Within r2SCAN+rVV10, C4H10ClNO3 (space group P21) is found to have an electron density-of-states effective mass of 3.0 m0, an effective density of states for electrons at T = 300 K of 1.3e+20 cm⁻³, a CB1–CB2 separation of 0.07 eV, an effective hole mass of 47 m0, a density of states effective mass of holes of 29 m0 and a valence-band effective DOS at 300 K of 3.9e+21 cm⁻³.
Within r2SCAN+rVV10, Tl3Bi2ScS6 (space group C2/m) is found to have an electron density-of-states effective mass of 0.50 m0, an effective density of states for electrons at T = 300 K of 8.9e+18 cm⁻³, a CB1–CB2 separation of 1.02 eV, an effective hole mass of 0.66 m0, a density of states effective mass of holes of 0.72 m0 and a valence-band effective DOS at 300 K of 1.5e+19 cm⁻³.